Calculated properties

HSE06 hybrid DFT run on La2Ni2Ga in Cmmm, neutral La vacancy (V_La), 30-atom supercell, elemental reference states (remark: doubtful: it includes the strain energy of another functional's geometry) finished: formation energy = 3.13 eV
BEEF-vdW run on KScSeTe in R3m, neutral K vacancy, 28-atom cell, from the pure elements (remark: doubtful: it includes the strain energy of another functional's geometry) finished: formation energy = 2.10 eV
rVV10 run on HfNbTe4 in P-3m1, neutral Nb vacancy (V_Nb), 24-atom supercell, elemental reference states finished: formation energy = 1.76 eV
HSE06 hybrid DFT run on Y3Au7Ga4 in P-1, neutral Y vacancy (site 2 of 2), 28-atom cell, from the pure elements (remark: doubtful: it includes the strain energy of another functional's geometry) finished: formation energy = 3.59 eV
r2SCAN meta-GGA run on Y3Ni2Zn in P4/mmm, neutral interstitial H atom (H_i), 24-atom supercell, elemental reference states finished: formation energy = -0.54 eV
r²SCAN+D3(BJ) run on InGa2P2Sb in Cm, neutral In-on-Ga antisite (next to 2 P and 2 Sb), 36-atom cell, from the pure elements finished: formation energy = 0.41 eV
r²SCAN+SOC run on Ca8Sb5Te in I-4, neutral Sb vacancy (V_Sb) (site 2 of 2), 28-atom supercell, elemental reference states (remark: doubtful: it includes the strain energy of another functional's geometry) finished: formation energy = 1.90 eV
r²SCAN+D3(BJ)+SOC run on Rh3Cu3S8 in R-3m, neutral Rh antisite on the Cu site (Rh_Cu) (4-fold site), 28-atom supercell, elemental reference states (remark: doubtful: it includes the strain energy of another functional's geometry) finished: formation energy = -0.25 eV
PET-MAD-S 1.6 (machine-learned potential) run on Sc2In3GaN6 in P3m1, neutral Ga-on-Sc antisite (site 1 of 2), 36-atom cell, from the pure elements finished: formation energy = 4.46 eV
HSE06 hybrid DFT run on ZrTa2NbN4 in P-6m2, neutral Nb vacancy (V_Nb), 32-atom supercell, elemental reference states (remark: doubtful: it includes the strain energy of another functional's geometry) finished: formation energy = 2.90 eV
r2SCAN meta-GGA run on ZnPo in F-43m, neutral Po antisite on the Zn site (Po_Zn), Po-rich environment, 32 atoms per supercell finished: formation energy = 2.46 eV
mBEEF run on Ti2Sn2SSe7 in P1, neutral Se vacancy (site 4 of 5), 36-atom cell, from the pure elements (remark: doubtful: it includes the strain energy of another functional's geometry) finished: formation energy = 0.23 eV